DFT results

the reaction TaF5* → TaF4* + F* on Al-terminated Al3Ta(110) precovered with 17.2 Al per nm², 1.4 nm² cell / rev-vdW-DF2 / Ta-F distance in the transition state (breaking bond) 2.66 Å / magnitude of the transition state's imaginary frequency (rigid slab) 80 cm-1 / net Bader charge on the adsorbate in the transition state -3.10 e / zero-point correction to the forward barrier -0.01 eV